Formula  Symmetry  System  Method  Calculated largest energy gap near the Fermi level [eV]  Calculated highest occupied to lowest unoccupied eigenvalue gap [eV]
indium titanate (In2TiO5)  Cmcm  S_O (2-fold site), sublattice concentration 1/30  PBEsol+U  2.194  2.194
SnZrSe4  P21/m  Bi_Sn, sublattice concentration 1/6  HSE06+D3(BJ)  0.720  0.000